Simulation summary

Sn4Si3GeO16 (Pmm2) was studied in DFT (PBE), where its mean distance from Si to its 6 nearest neighbours equals 1.863 Å.

Within DFT (PBE), SiGeO4 (#14) is found to have a mean distance from Si to its 6 nearest neighbours of 1.831 Å.

Within DFT (PBEsol), Sn2SiGeO8 (Immm) is found to have a mean distance from Si to its 6 nearest neighbours of 1.831 Å.